Within r2SCAN meta-GGA, Pt2Ag5Au4 (P2/m) is found to have a mean Bader basin volume V_Bader of Pt of 17.2 Å^3, a mean Bader basin volume V_Bader of Ag of 16.6 Å^3 and a mean Bader basin volume V_Bader of Au of 18.5 Å^3.
monoclinic Cs₂NpO₂S₂ (C2/m) was studied in r²SCAN+rVV10, where its mean Bader basin volume V_Bader of Cs equals 36.0 Å^3, its mean Bader basin volume V_Bader of Np equals 16.4 Å^3, its mean Bader basin volume V_Bader of O equals 16.2 Å^3 and its mean Bader basin volume V_Bader of S equals 33.2 Å^3.
tetragonal AcMg₆In₂ (P4/mmm) was studied in r2SCAN meta-GGA, where its mean Bader basin volume V_Bader of Ac equals 30.4 Å^3, its mean Bader basin volume V_Bader of Mg equals 18.0 Å^3 and its mean Bader basin volume V_Bader of In equals 46.2 Å^3.
monoclinic CaLuAgS₃ (C2/m) was studied in r2SCAN meta-GGA, where its mean Bader basin volume V_Bader of Ag equals 19.5 Å^3, its mean Bader basin volume V_Bader of Ca equals 14.0 Å^3, its mean Bader basin volume V_Bader of Lu equals 13.7 Å^3 and its mean Bader basin volume V_Bader of S equals 27.2 Å^3.
Li2MoCl6 (R-3) was studied in r²SCAN+U+rVV10, where its mean Bader basin volume V_Bader of Li equals 3.5 Å^3, its mean Bader basin volume V_Bader of Mo equals 12.2 Å^3 and its mean Bader basin volume V_Bader of Cl equals 28.9 Å^3.
Within r2SCAN meta-GGA, Hf2Ni9Ge (P4/mmm) is found to have a mean Bader basin volume V_Bader of Hf of 11.8 Å^3, a mean Bader basin volume V_Bader of Ni of 12.0 Å^3 and a mean Bader basin volume V_Bader of Ge of 12.7 Å^3.
monoclinic LiBi₂PaO₆ (P2₁/c) was studied in r2SCAN meta-GGA, where its mean Bader basin volume V_Bader of Li equals 3.8 Å^3, its mean Bader basin volume V_Bader of Bi equals 20.7 Å^3, its mean Bader basin volume V_Bader of Pa equals 16.0 Å^3 and its mean Bader basin volume V_Bader of O equals 16.1 Å^3.
ZrSnS4 (C2/m) was studied in r²SCAN+rVV10, where its mean Bader basin volume V_Bader of Zr equals 12.3 Å^3, its mean Bader basin volume V_Bader of Sn equals 14.4 Å^3 and its mean Bader basin volume V_Bader of S equals 28.1 Å^3.
cubic V₆SnAs (Pm3̄) was studied in r2SCAN meta-GGA, where its mean Bader basin volume V_Bader of V equals 12.0 Å^3, its mean Bader basin volume V_Bader of Sn equals 21.1 Å^3 and its mean Bader basin volume V_Bader of As equals 19.1 Å^3.
Within r2SCAN meta-GGA, cubic ScPdCuZn (F4̄3m) is found to have a mean Bader basin volume V_Bader of Sc of 10.2 Å^3, a mean Bader basin volume V_Bader of Pd of 20.6 Å^3, a mean Bader basin volume V_Bader of Cu of 15.9 Å^3 and a mean Bader basin volume V_Bader of Zn of 14.2 Å^3.
rhombohedral RbNa₂ScI₆ (R3) was studied in r²SCAN+rVV10, where its mean Bader basin volume V_Bader of Rb equals 29.7 Å^3, its mean Bader basin volume V_Bader of Na equals 10.3 Å^3, its mean Bader basin volume V_Bader of Sc equals 11.6 Å^3 and its mean Bader basin volume V_Bader of I equals 54.8 Å^3.
Within r²SCAN+U, rhombohedral ZnCoCm₂O₆ (R3̄) is found to have a mean Bader basin volume V_Bader of Zn of 7.8 Å^3, a mean Bader basin volume V_Bader of Co of 6.5 Å^3, an average Bader volume of Cm of 16.2 Å^3 and a mean Bader basin volume V_Bader of O of 10.9 Å^3.
CsMo2O2(PO4)(P2O7) (P2/c) was studied in r²SCAN+U, where its mean Bader basin volume V_Bader of Cs equals 39.9 Å^3, its mean Bader basin volume V_Bader of Mo equals 9.8 Å^3, its mean Bader basin volume V_Bader of P equals 2.8 Å^3 and its mean Bader basin volume V_Bader of O equals 16.4 Å^3.
tetragonal Y₂Sc₆O (I4/mmm) was studied in r2SCAN meta-GGA, where its mean Bader basin volume V_Bader of Y equals 27.1 Å^3, its mean Bader basin volume V_Bader of Sc equals 24.6 Å^3 and its mean Bader basin volume V_Bader of O equals 12.7 Å^3.
Within r2SCAN meta-GGA, rhombohedral La₆O₈Se (R3̄) is found to have a mean Bader basin volume V_Bader of La of 19.7 Å^3, a mean Bader basin volume V_Bader of O of 15.9 Å^3 and a mean Bader basin volume V_Bader of Se of 29.0 Å^3.
ThTl (Pbcm) was studied in r2SCAN meta-GGA, where its mean Bader basin volume V_Bader of Th equals 27.9 Å^3 and its mean Bader basin volume V_Bader of Tl equals 31.8 Å^3.
Within r2SCAN meta-GGA, NiRuAs4 (P2/m) is found to have a mean Bader basin volume V_Bader of Ni of 11.4 Å^3, a mean Bader basin volume V_Bader of Ru of 15.8 Å^3 and a mean Bader basin volume V_Bader of As of 18.2 Å^3.
Within r2SCAN meta-GGA, triclinic YFeSn₂ (P1̄) is found to have a mean Bader basin volume V_Bader of Y of 17.8 Å^3, a mean Bader basin volume V_Bader of Fe of 17.3 Å^3 and a mean Bader basin volume V_Bader of Sn of 29.2 Å^3.
monoclinic Y₆GeSb₃Se₂ (C2/m) was studied in r²SCAN+rVV10, where its mean Bader basin volume V_Bader of Y equals 16.4 Å^3, its mean Bader basin volume V_Bader of Ge equals 36.1 Å^3, its mean Bader basin volume V_Bader of Sb equals 40.4 Å^3 and its mean Bader basin volume V_Bader of Se equals 33.5 Å^3.
Within r2SCAN meta-GGA, monoclinic LaScMn₂Si₂C (Cm) is found to have a mean Bader basin volume V_Bader of La of 20.4 Å^3, a mean Bader basin volume V_Bader of Sc of 11.9 Å^3, a mean Bader basin volume V_Bader of Mn of 13.1 Å^3, a mean Bader basin volume V_Bader of Si of 22.0 Å^3 and a mean Bader basin volume V_Bader of C of 15.0 Å^3.
MnTa2NbS8 (Pmm2) was studied in r²SCAN+rVV10, where its mean Bader basin volume V_Bader of Mn equals 9.8 Å^3, its mean Bader basin volume V_Bader of Ta equals 12.3 Å^3, its mean Bader basin volume V_Bader of Nb equals 12.4 Å^3 and its mean Bader basin volume V_Bader of S equals 22.8 Å^3.
orthorhombic Pd₃Pt₃B₂ (Cmcm) was studied in r2SCAN meta-GGA, where its mean Bader basin volume V_Bader of Pd equals 14.6 Å^3, its mean Bader basin volume V_Bader of Pt equals 17.0 Å^3 and its mean Bader basin volume V_Bader of B equals 6.0 Å^3.
Within r2SCAN meta-GGA, rhombohedral zinc(II) nitrate (R3̄) is found to have a mean Bader basin volume V_Bader of Zn of 9.2 Å^3, a mean Bader basin volume V_Bader of N of 5.7 Å^3 and a mean Bader basin volume V_Bader of O of 13.3 Å^3.
Within r2SCAN meta-GGA, BiNbO4 (Cmc21) is found to have a mean Bader basin volume V_Bader of Bi of 18.9 Å^3, a mean Bader basin volume V_Bader of Nb of 9.1 Å^3 and a mean Bader basin volume V_Bader of O of 13.9 Å^3.